Simulation summary

Compound & Symmetry & Method & a-axis length [Å] & Unit-cell edge length c [Å] & ρ [g cm⁻³] & Mean NN distance [Å] & Minimum interatomic distance [Å] \\
\hline
Hg₃SSeTe & P3m1, no. 156 & PBE & 4.462 & 10.95 & 7.388 & 2.683 & 2.574 \\